neutral F atom interacting with a neutral Sn atom in vacuum, zero of energy at infinitely separated atoms, lowest electronic state obtained
functional: scalar-relativistic MP2
remark: not checked against measurements
interaction potential at an internuclear distance of 0.2 Å: 8320.5 eV
interaction potential at an internuclear distance of 0.25 Å: 5122.7 eV
interaction potential at an internuclear distance of 0.3 Å: 3363.3 eV
interaction potential at an internuclear distance of 0.35 Å: 2337.9 eV
interaction potential at an internuclear distance of 0.4 Å: 1686.2 eV
interaction potential at an internuclear distance of 0.45 Å: 1229.1 eV

the (11-24)[1-100] symmetric tilt grain boundary in AlB2-type TiB2
functional: LAK + Landauer transport
remark: the same calculation in r2SCAN missed its lab check on pure metals' clean boundaries; a lower structure may exist
specific resistance: 5.36 fΩ m²
mean electron reflection probability: 63.2 %
areal Landauer conductance: 0.1180 ×10¹⁵ S/m²